Computed values

formula & symmetry & system & functional & remark & ionization energy [eV] & lab value \\
\hline
(11-20) trigonal KO6RuTe surface & No. 149 & 7.8 Å slab & r2SCAN meta-GGA & not the ground state & 6.22 & - \\
(110) orthorhombic Bi2O6Se surface & No. 68 & 10.7 Å slab & r2SCAN+D3(BJ)-ATM & - & 6.82 & - \\
(010) orthorhombic OZn surface & No. 61 & 9.6 Å slab & r2SCAN meta-GGA & - & 6.12 & OZn (P63mc): ionisation energy 7.82 eV (photoemission threshold) \\
(100) monoclinic Bi2SeTe2 surface & No. 11 & 12.3 Å slab & HISS & - & 5.56 & - \\